Calculated properties

RaMn2O3 (space group Immm) by r2SCAN+U -> net magnetic moment μ 0.00 μ_B/atom
Ti8N5 (space group P-4m2) by DFT-r2SCAN -> N(EF) 0.49 per eV per atom
FrTaCl6 (space group C2/c) by r2SCAN+rVV10 -> distance to the convex hull 0.0 meV/atom, ρ 4.42 g cm⁻³, formation enthalpy with spin-orbit coupling -1.907 eV atom⁻¹
Tl2ReCl5F (space group I4mm) by r2SCAN+rVV10 -> n-type DOS effective mass 7.3 mₑ, Nc at room temperature 4.9e+20 per cm³, energy difference from the first conduction band to the next with the same spin 0.14 eV, valence-band hole effective mass 3.1 mₑ, effective hole mass for density of states calculations 4.2 mₑ, effective valence band density of states (300 K) 2.2e+20 per cm³